DFT results

With optB88-vdW, we obtain for CdHg2S3(100) surface [I-4m2] (8.3 Å thick film) (remark: doubtful: it includes the strain energy of another functional's geometry) a surface energy γ of 0.42 J/m2.

Calculations on In4GaAl3Sb8 [Cm] with r2SCAN+rVV10 (remark: doubtful: it includes the strain energy of another functional's geometry) yield a heat of formation of -0.20 eV per atom.

With MACE-MPA-0 (machine-learned potential), we obtain for CaCo2SiP [I4mm] a G_VRH of 63.66 GPa, a VRH Young's modulus of 153.7 GPa, a c11 of 209.2 GPa, a c12 of 56.78 GPa, a c13 of 55.24 GPa and a c33 of 93.72 GPa.

With r2SCAN meta-GGA, we obtain for the (0001) surface of Mg3Hf3Zr [P63/m] (9.9 Å film) a nearest-neighbor distance averaged over all atoms of 3.010 Å, a geometric slab thickness excluding atomic radii of 7.738 Å and a shortest interatomic distance of 2.946 Å.

Calculations on a neutral selenium vacancy (3-fold site) in CaCr2Se4 [P2/m] (calculated in a cell of 28 atoms) with HSE06 hybrid DFT yield a computed E_gap (HOMO-LUMO) of 0.683 eV, a net magnetic moment of the simulation cell (spin only) of 26 μB and a largest local magnetic moment (spin contribution) of 3.600 μB.

With BEEF-vdW, we obtain for a neutral Cu-on-In antisite (site 3 of 3) in Pd6CuIn5 [C2/m] (24-atom cell, from the pure elements) (remark: doubtful: it includes the strain energy of another functional's geometry) a defect formation enthalpy ΔHf of 0.04 eV.

With DFT (PBEsol), we obtain for In2Al3P3Sb2(11-20) surface [R3m] (4.2 Å thick film) a surface energy γ of 0.48 J/m2.

With HSE06 hybrid DFT, we obtain for a neutral gallium vacancy (site 1 of 2) in HgGa2S2Se2 [P1] (calculated in a cell of 35 atoms) a computed largest eigenvalue gap in the neighborhood of the Fermi level of 0.890 eV, a computed E_gap (HOMO-LUMO) of 0.890 eV, a net magnetic moment of the simulation cell (spin only) of 1 μB and a largest local magnetic moment (spin contribution) of 0.439 μB.

With HSE06 hybrid DFT, we obtain for sulfur on the phosphorus site (next to 1 Al and 3 Ga) in Ga2Al3N3P2 [R3m] (1 of 8 replaced) a density of states N(E) averaged over approximately EF ± 0.4 eV of 0.069 states/eV per atom.

With DFT-LDA, we obtain for platinum on the indium site (site 2 of 2) in gamma-InSe [R3m] (1 of 14 replaced) (remark: doubtful: it includes the strain energy of another functional's geometry) a substitution energy E_sub of 2.47 eV.

Calculations on SrIn5(100) surface [Cmmm] (7.0 Å thick film) with WC (remark: doubtful: it includes the strain energy of another functional's geometry) yield a surface energy γ of 0.62 J/m2.

Calculations on a slab cut parallel to the (010) plane of PtNi2 (around 11 angstroms thick, outermost nickel swapped out for palladium) with DFT-LDA yield a density of states N(E) averaged over approximately EF ± 0.2 eV of 1.632 states/eV per atom, a spin polarization near the Fermi level of -49.02 % and a largest local magnetic moment (spin contribution) of 0.718 μB.

With MACE-MPA-0+D3(BJ) (machine-learned potential), we obtain for Sc2S3 [P-3m1] a V/N of 20.9 Å³/atom.

Calculations on Sr substituting for Ba (site 1 of 2) in NaBa3Ru2O9 [P-3m1] (1 in 6) with HLE17 yield a density of states N(E) averaged over approximately EF ± 0.4 eV of 0.709 states/eV per atom.

Calculations on the (110) surface of RbK2P [Fm-3m] (8.4 Å film) with r2SCAN+SOC yield an ionization energy of 2.55 eV.

Calculations on Cd substituting for Ga (site 6 of 6) in Ga3PAsSb [Pm] (1 in 12) with HSE06 hybrid DFT (remark: doubtful: it includes the strain energy of another functional's geometry) yield a substitution energy E_sub of 1.13 eV.

Calculations on phosphorus on the carbon site (next to 4 Hf and 2 Zr) in HfZr2C3 [I4/mmm] (1 of 15 replaced) with r2SCAN meta-GGA yield an a-axis lattice constant of 3.344 Å, a lattice parameter c of 14.19 Å, an average bond length at the dopant site (6 nearest neighbors) of 2.488 Å and a ΔV_atom/V_atom of 2.708 %.

With DFT (PBEsol), we obtain for the (010) surface of GaAlN2 [Pna21] (15.7 Å film) a conduction band minimum below the vacuum level of 3.37 eV.

With LDA+U, we obtain for a neutral titanium-on-aluminum antisite (site 2 of 2) in Al4TiGeO10 [Amm2] (calculated in a cell of 48 atoms) a net magnetic moment of the simulation cell (spin only) of 0.999 μB and a largest local magnetic moment (spin contribution) of 0.824 μB.

With r2SCAN+SOC, we obtain for Bi substituting for Si in NiSi [Pmmn] (1 in 16) a density of states N(E) averaged over approximately EF ± 0.4 eV of 0.337 states/eV per atom.

With r2SCAN meta-GGA, we obtain for Hf2TaNbN2 [P4mm] a density of states N(E) averaged over approximately EF ± 0.4 eV of 0.446 states/eV per atom and an enthalpy of mixing ΔH_mix from the P4/nmm end members HfNbN and HfTaN of -0.229 meV/atom.

With GAM, we obtain for Fe3Co2 [P4/mmm] a density of states N(E) averaged over approximately EF ± 0.2 eV of 0.430 states/eV per atom, a spin polarization near the Fermi level of -38.74 % and a largest local magnetic moment (spin contribution) of 2.910 μB.

Calculations on CaRhSi [P4/nmm] with HISS yield a density of states N(E) averaged over approximately EF ± 0.2 eV of 0.341 states/eV per atom.

With r2SCAN-L, we obtain for cubic SrRuO3 [Pm-3m] a net magnetic moment μ of 0.41 μB per atom. When SrRuO3 (GdFeO3-type orthorhombic perovskite, Pnma) is measured, the saturation moment per atom is 0.32 μB (approximate).

With PET-OMat-S+D3(BJ) (machine-learned potential), we obtain for bismuth on the lanthanum site in a sheet of LaFI2 (1 of 9 replaced) a substitution energy E_sub of 5.40 eV.

With HSE06 hybrid DFT, we obtain for In substituting for Ge (4-fold site) in Sc2Ni4GaGe3 [P-4m2] (1 in 12) a density of states N(E) averaged over approximately EF ± 0.4 eV of 0.479 states/eV per atom.

With HSE06 hybrid DFT, we obtain for bismuth on the titanium site (site 6 of 7) in HfTi7C4N4 [R3m] (14.3% Bi substitution) (remark: doubtful) a density of states N(E) averaged over approximately EF ± 0.4 eV of 0.124 states/eV per atom.

With HSE06 hybrid DFT, we obtain for Zr substituting for Eu in EuIrAl4Si2 [P4/mmm] (1 in 4) a substitution energy E_sub of 1.45 eV.

Calculations on a neutral phosphorus vacancy in LaZnPS [R-3m] (pure-element reservoirs, 32-atom supercell) with HSE06 hybrid DFT (remark: doubtful: it includes the strain energy of another functional's geometry) yield a defect formation enthalpy ΔHf of 3.04 eV.

With r2SCAN meta-GGA, we obtain for B27 FeB(001) surface (7.9 Å thick film) a density of states N(E) averaged over approximately EF ± 0.2 eV of 0.446 states/eV per atom, a spin polarization near the Fermi level of -37.03 % and a largest local magnetic moment (spin contribution) of 2.488 μB.

Calculations on TiMo(100) surface [Pmmn] (4.4 Å thick film) with r2SCAN meta-GGA yield a surface energy γ of 2.38 J/m2.

Calculations on a neutral sulfur-on-selenium antisite (site 5 of 5) in Hf2TaSSe5 [P3m1] (calculated in a cell of 36 atoms) with HSE12s yield a density of states N(E) averaged over approximately EF ± 0.4 eV of 0.222 states/eV per atom.